According to an optimally tuned hybrid (PBE-based), ordered Mg$_{0.25}$Zn$_{0.75}$Te (I$\bar{4}$2m) has a tuned percentage of short-range HF exchange of 35.9 % and a spread of the Wannier function used for tuning of 3.40 Å².